Calculated properties

## ZrLaSb in I4/mmm, no. 139
r2SCAN results
volume per atom: 28.3 A^3/atom

## ordered Sc0.125In0.875N in Cm, no. 8
r2SCAN results
total magnetic moment per atom: 0.00 μB/atom

## AlYO3 in Pnma, no. 62
PBEsol results
total magnetic moment per atom: 0.00 μB/atom

## Al2Te3 in Cc, no. 9
HSE06 results
calculated smallest direct gap: 2.24 eV
calculated Eg^SOC: 1.93 eV
experiment: Al2Te3 (hexagonal, P63mc): band gap 2.2 eV, band gap 2.3 eV